Computed values

formula & functional & remark & result \\
\hline
GaP(110)/ZnP$_2$(001) interface & r2SCAN+rVV10 & - & work of separation (WoS) 0.581 J/m^2; minimum atom–atom distance between film and substrate 2.27 Å; interface dipole barrier 0.288 eV \\
Fm-3m NiO(100) on P4/nmm BaHfN2(001) & r2SCAN+rVV10 & - & work of separation (WoS) 1.21 J/m^2; minimum atom–atom distance between film and substrate 2.16 Å; interface dipole barrier 2.53 eV \\
Pt(110)/Ag$_2$SO$_4$(111) interface, lattice match 4 & r2SCAN+rVV10 & this method failed a lab check: work of separation & work of separation (WoS) 1.56 J/m^2 \\
tetragonal MoO$_2$(100)/BeS(110) interface & r2SCAN+rVV10 & this method failed a lab check: work of separation & work of separation (WoS) 1.81 J/m^2 \\
cubic GaN(100)/Cu$_2$CdGeTe$_4$(001) interface & r2SCAN+rVV10 & - & work of separation (WoS) 1.61 J/m^2; minimum atom–atom distance between film and substrate 1.86 Å; interface dipole barrier 0.282 eV \\
DyH$_2$(111)/Nb$_2$O$_5$(001) interface & r2SCAN+rVV10 & this method failed a lab check: work of separation & work of separation (WoS) 1.75 J/m^2 \\
Pt(001) on Li2O(111) (antifluorite structure) & r2SCAN+rVV10 & this method failed a lab check: a work of adhesion's change between two substrates & interfacial cleavage energy 1.09 J/m^2; effective work of adhesion min(W$_{sep}$, 2γ_metal) 1.09 J/m^2; Young–Dupré contact angle 124 degrees \\
P42/mnm IrO2(100) on Pm-3n Nb3Sn(110) & r2SCAN+rVV10 & - & work of separation (WoS) 6.64 J/m^2; minimum atom–atom distance between film and substrate 1.96 Å; contact potential across the interface 2.31 eV \\
ZnGeO$_3$(0001)/Ge$_2$As$_2$Te$_5$(0001) interface & r2SCAN+rVV10 & - & work of separation (WoS) 0.582 J/m^2; minimum atom–atom distance between film and substrate 2.75 Å; interface dipole barrier 0.811 eV \\
Bi$_2$Te$_3$(0001)/AlSb(111)B interface & r2SCAN+rVV10 & - & work of separation (WoS) 0.284 J/m^2; minimum atom–atom distance between film and substrate 3.72 Å; interface dipole barrier -0.164 eV \\
F-43m GaP(110) on Fddd SrN6(001) & r2SCAN+rVV10 & - & work of separation (WoS) 0.569 J/m^2; minimum atom–atom distance between film and substrate 2.09 Å; interface dipole barrier 0.112 eV \\
TlBiTe$_2$(0001)/GaAs(111)A interface, lattice match 2 & r2SCAN+rVV10 & - & work of separation (WoS) 0.284 J/m^2; minimum atom–atom distance between film and substrate 2.92 Å; interface dipole barrier -0.345 eV \\
Pnma Sb2Se3(100) on Fddd Ag2SeO4(011) & r2SCAN+rVV10 & - & work of separation (WoS) 0.480 J/m^2; minimum atom–atom distance between film and substrate 2.63 Å; interface dipole barrier -0.929 eV \\
AgAuF$_4$(110)/SrN$_2$O$_6$(110) interface & r2SCAN+rVV10 & - & work of separation (WoS) 0.407 J/m^2; minimum atom–atom distance between film and substrate 2.28 Å; interface dipole barrier -0.423 eV \\
Pm-3m CuAu3(100) on Fm-3m Cu(100) & r2SCAN+rVV10 & - & work of separation (WoS) 3.21 J/m^2; minimum atom–atom distance between film and substrate 2.45 Å; contact potential across the interface 0.352 eV \\
In(110)/HoRh(100) interface, lattice match 3 & r2SCAN+rVV10 & - & work of separation (WoS) 3.29 J/m^2; minimum atom–atom distance between film and substrate 2.81 Å; contact potential across the interface -0.0454 eV \\
δ-NbN(100)/rhombohedral Al$_2$O$_3$(01$\bar{1}$2) interface & r2SCAN+rVV10 & this method failed a lab check: work of separation & work of separation (WoS) 1.23 J/m^2 \\
CaZnF$_4$(112)/cubic GeTe(111) interface & r2SCAN+rVV10 & - & work of separation (WoS) 0.333 J/m^2; minimum atom–atom distance between film and substrate 2.42 Å; interface dipole barrier 0.579 eV \\
Al(111)/As(0001) interface & r2SCAN+rVV10 & - & work of separation (WoS) 0.672 J/m^2; minimum atom–atom distance between film and substrate 2.65 Å; contact potential across the interface -0.293 eV \\
Mg$_3$Sb$_2$(0001)/SnSe$_2$(0001) interface & r2SCAN+rVV10 & - & work of separation (WoS) 0.718 J/m^2; minimum atom–atom distance between film and substrate 2.66 Å; interface dipole barrier -1.98 eV \\
Fm-3m Au(111) on R3m GeTe(11-20) & r2SCAN+rVV10 & this method failed a lab check: work of separation & work of separation (WoS) 1.10 J/m^2 \\
Pt$_5$Se$_4$(001)/WC(10$\bar{1}$1) interface & r2SCAN+rVV10 & - & work of separation (WoS) 2.64 J/m^2; minimum atom–atom distance between film and substrate 2.45 Å; contact potential across the interface 0.969 eV \\
P-3m1 Hf2N2S(01-11) on R-3c Al2O3(01-12) & r2SCAN+rVV10 & - & work of separation (WoS) 1.32 J/m^2; minimum atom–atom distance between film and substrate 1.91 Å; interface dipole barrier 0.0491 eV \\
Pm-3m YPt3(100) on P212121 BeO2H2(001) & r2SCAN+rVV10 & this method failed a lab check: work of separation & work of separation (WoS) 0.741 J/m^2 \\